Computed values

According to r2SCAN+D3(BJ)-ATM, V_Cu^{0} in rhombohedral Rb2KCu3As2 (space group R-3m) (periodic cell with 32 atoms) has a net spin moment of the cell of 1 μB and a largest spin moment on one atom of 0.134 μB. According to r²SCAN, As_S (next to 1 Th) in monoclinic Cs2BaThS4 (space group P2/m) (x_As = 25%) (remark: doubtful: the moment doesn't fit the electron count, so bands are partly filled on this k-mesh) has a net spin moment of the cell of 0.600 μB and a largest spin moment on one atom of 0.371 μB. At the r2SCAN+rVV10 level, Cl substituting for Br (4-fold site) in Na2FeBr4 (space group Cmmm) (1 in 16) shows a net spin moment of the cell of 16 μB and a largest spin moment on one atom of 3.628 μB. According to BLYP, P_Se in monoclinic SrSe2 (space group C2/c) (on 1 of 16 sublattice sites) has a net spin moment of the cell of 1 μB and a largest spin moment on one atom of 0.438 μB. According to r²SCAN, O substituting for N (site 3 of 8) in Sc3InAl4N8 (space group Pm) (6.25% O) has a net spin moment of the cell of 0.960 μB and a largest spin moment on one atom of 0.106 μB. At the r2SCAN+rVV10 level, V_As^{0} (site 8 of 8) in rhombohedral GaAl3As4 (space group R3m) (periodic cell with 48 atoms) shows a net spin moment of the cell of 1 μB and a largest spin moment on one atom of 0.139 μB. At the r2SCAN+D3(BJ) level, Ga_Mo in 2H-MoSe2 (on 1 of 8 sublattice sites) (remark: doubtful) shows a net spin moment of the cell of 0.253 μB and a largest spin moment on one atom of 0.060 μB. According to r2SCAN+D4, O_P (site 4 of 7) in rhombohedral In4Al3P7 (space group R3m) (on 1 of 21 sublattice sites) (remark: doubtful: the moment doesn't fit the electron count, so bands are partly filled on this k-mesh) has a net spin moment of the cell of 0.875 μB and a largest spin moment on one atom of 0.054 μB. According to r²SCAN, Sb substituting for S (10-fold site) in Sr2Bi2O2S3 (space group C2/m) (1 in 9) has a net spin moment of the cell of 1 μB and a largest spin moment on one atom of 0.482 μB. According to PBEsol, Ge_Al in orthorhombic perovskite ScAlO3 (x_Ge = 25%) (remark: doubtful) has a net spin moment of the cell of 0.301 μB and a largest spin moment on one atom of 0.080 μB. According to r2SCAN+rVV10, Cl_i^{0} in rhombohedral Tl2MnGeCl6 (space group R-3) (periodic cell with 30 atoms) (remark: not the ground state) has a net spin moment of the cell of 14 μB and a largest spin moment on one atom of 4.429 μB. According to r2SCAN+D3(BJ), Ru_Cu in tetragonal CuPN2 (space group I-42d) (on 1 of 8 sublattice sites) has a net spin moment of the cell of 3 μB and a largest spin moment on one atom of 1.822 μB. At the HSE06+D3(BJ) level, Sb_Se (site 1 of 4) in hexagonal In3GaSe4 (space group P-6m2) (on 1 of 24 sublattice sites) (remark: doubtful) shows a net spin moment of the cell of 1 μB. At the PBEsol level, Te_Al (site 1 of 2) in monoclinic SrAl4O7 (space group C2/c) (on 1 of 8 sublattice sites) shows a net spin moment of the cell of 1 μB. According to HSE06, Pd_Pb in rock-salt PbTe (space group Fm-3m) (on 1 of 16 sublattice sites) (remark: doubtful) has a net spin moment of the cell of 2 μB and a largest spin moment on one atom of 0.821 μB. At the r2SCAN+rVV10 level, Pb_Bi in monoclinic BiVO4 (space group C2) (on 1 of 4 sublattice sites) (remark: doubtful: it relaxed to a cell whose proportions differ from the given one's by over 8%) shows a net spin moment of the cell of 0.979 μB and a largest spin moment on one atom of 0.156 μB. According to LDA, Al_As^{0} (site 6 of 7) in monoclinic Ga3Al5As7Sb (space group Cm) (periodic cell with 32 atoms) (remark: doubtful: the moment doesn't fit the electron count, so bands are partly filled on this k-mesh) has a net spin moment of the cell of 0.764 μB and a largest spin moment on one atom of 0.054 μB. At the r²SCAN level, a neutral In-on-As antisite (site 2 of 4) in In2AlPAs2 (space group P3m1) (48-atom cell) (remark: doubtful) shows a net spin moment of the cell of 0.222 μB and a largest spin moment on one atom of 0.030 μB. At the r2SCAN+D3(BJ)-ATM level, a neutral In vacancy (site 5 of 6) in In6PAs4Sb (space group P3m1) (36-atom cell) (remark: doubtful) shows a net spin moment of the cell of 0.998 μB and a largest spin moment on one atom of 0.161 μB. According to SCAN0, H_i^{0} in rhombohedral Zr6CI12 (space group R-3) (periodic cell with 38 atoms) has a net spin moment of the cell of 1 μB and a largest spin moment on one atom of 0.155 μB. At the BEEF-vdW level, Sc_Ba in cubic BaZrO3 (space group Pm-3m) (on 1 of 8 sublattice sites) (remark: doubtful: the moment doesn't fit the electron count, so bands are partly filled on this k-mesh) shows a net spin moment of the cell of 0.542 μB and a largest spin moment on one atom of 0.320 μB. At the PBEsol level, Si_B in rhombohedral Al6BAs7 (space group R3m) (on 1 of 4 sublattice sites) (remark: doubtful: the moment doesn't fit the electron count, so bands are partly filled on this k-mesh) shows a net spin moment of the cell of 0.556 μB and a largest spin moment on one atom of 0.087 μB. At the WC level, Ge_N (next to 3 Al and 1 In) in tetragonal InAl4N5 (space group I-4) (on 1 of 20 sublattice sites) shows a net spin moment of the cell of 1 μB and a largest spin moment on one atom of 0.410 μB. At the r²SCAN level, Hg_Al in cubic Cd4Al6O12Te (space group I-43m) (on 1 of 12 sublattice sites) shows a net spin moment of the cell of 1 μB and a largest spin moment on one atom of 0.220 μB.